Calculated properties

GGA-PBEsol predicts that the (11-20) BaSrPtGe surface in #160 (film thickness 11.0 Å) has an E_surf of 0.6 J m⁻².
r2SCAN+SOC predicts that the (100) surface of Y3BiTe2 in C2/m (12.3 Å film) (remark: doubtful: it includes the strain energy of another functional's geometry) has an E_surf of 0.4 J m⁻².
GGA-PBEsol predicts that the (010) TaNb2W2Mo surface in #38 (film thickness 6.8 Å) has an E_surf of 3.1 J m⁻².
Stillinger-Weber (force field) gives the (100) face of HgSe (mercuric selenide) in #59 (film thickness 10.8 Å) an E_surf of 0.4 J m⁻².
r2SCAN+D3(BJ)-ATM gives the (100) LaAg2Al2 surface in #129 (film thickness 8.8 Å) an E_surf of 1.3 J m⁻².
r2SCAN+SOC gives the (010) Sc2S2Te surface in #71 (film thickness 7.6 Å) (remark: doubtful: it includes the strain energy of another functional's geometry) an E_surf of 0.4 J m⁻².
PBEsol+U+D3 gives the (11-20) Sr2CuO2Br surface in #166 (film thickness 4.0 Å) (remark: doubtful: it includes the strain energy of another functional's geometry) an E_surf of 0.8 J m⁻².
GGA-PBEsol predicts that the (311) surface of Ag in Fm-3m (4.9 Å film) has an E_surf of 1.2 J m⁻². In experiments on Ag (Fm-3m), the mean surface energy is 1.14 J/m² (crystal-vapor).